formula & system & functional & remark & result \\
\hline
unpassivated Si(100) p(2×2) surface with buckled dimers & reaction Hf(NEtMe)4 → Hf(NEtMe)3* + NEtMe* (dissociative adsorption), 1.18 nm² slab cell & RPBE//r2SCAN+rVV10 & r2SCAN+rVV10 missed its lab check on barriers; a higher saddle may lie on the way; a lower path may exist; crowded by its periodic images; other bonds change too; the saddle may be that of another motion & reverse activation energy 1.22 eV \\
otherwise H-terminated 4H-SiC(0001) with bilayer steps & reaction F* + H* → HF(g) (recombinative desorption) at two neighbouring atoms of a step's edge (C-F and C-H), 2.62 nm² slab cell & r2SCAN+rVV10 & this method missed its lab check on barriers; a higher saddle may lie on the way; a spin crossing wasn't calculated; its electronic state is in doubt; other bonds change too; the surface rearranged as it relaxed & E$_{a}$,rev (from adsorbed products) 0.85 eV \\
Si dangling bond bonded to two O atoms and one Si atom near the interface between SiO$_{2}$ and Si(110) & 1.4 Å into the amorphous SiO2 from interface 1, total charge -1, reaction: Si-H + H in a bond of the channel → bare Si + H2 & HSE06 hybrid DFT & one path at one site in one model; the bonds that change differ from those named; the products have a lower arrangement; this method missed its lab check & reverse activation energy 0.57 eV; energy of reaction (final minus initial state) 1.21 eV \\
Si dangling bond (Si₂O back-bonds) near the interface of SiO$_{2}$ with Si$_{0.75}$Ge$_{0.25}$(001) strained to the Si lattice & 0.7 Å into the Si0.75Ge0.25 from interface 2, total charge 0, reaction: Si• + H2O → Si-OH + H & HSE06 hybrid DFT & one path at one site in one model; the released atom ends up bonded, not free; an end point may not be fully relaxed; more than one step, with one saddle converged; not checked against measurements & reverse activation energy 1.03 eV \\
O vacancy in the vicinity of the a-SiO$_{2}$/a-ZrO$_{2}$ interface & 1.2 Å into the amorphous ZrO2 from interface 1, total charge +1, reaction: H in the O vacancy → the vacancy + H on a nearby anion & HSE06 hybrid DFT & one path at one site in one model; an end point may not be fully relaxed; more than one step, with one saddle converged; the products have a lower arrangement; not checked against measurements & reverse activation energy 0.28 eV \\
O vacancy near the amorphous SiO$_{2}$/amorphous InGaZnO$_{4}$ interface (model 2) & 3.4 Å into the amorphous InGaZnO4 from interface 2, total charge +2, reaction: H in the O vacancy + H on a nearby anion → the vacancy + H2 & r2SCAN meta-GGA & one path at one site in one model; the end is hardly a minimum; the products have a lower arrangement; not checked against measurements & reverse activation energy 0.00 eV; energy of reaction (final minus initial state) 1.58 eV \\
a-SiO$_{2}$ carrying 1.4 free OH nm⁻² & ligand transfer O* + Htfac → O-H* + tfac* (tfac = trifluoroacetylacetonate), which hands tfac to a top Si atom (originally bonded to 4 O), lateral cell area of 1.45 nm² & ωB97M-V//r2SCAN+rVV10 & not checked against measurements; one patch of a glass that a learned potential made; other bonds change too; the site is in a strained three-membered ring; the surface is metastable, as it has a lower form & reverse activation energy 1.51 eV \\
N(Si)2 dangling-bond defect near the interfaces of Si$_{3}$N$_{4}$ with the polar faces of Al$_{0.25}$Ga$_{0.75}$N & 5.5 Å into the amorphous Si3N4 from interface 1, the metal face, (0001), of Al0.25Ga0.75N against Si3N4, total charge 0, reaction: N• + H2 → N-H + H & r2SCAN+rVV10 & one path at one site in one model; the released atom ends up bonded, not free; not checked against measurements & reverse activation energy 1.08 eV \\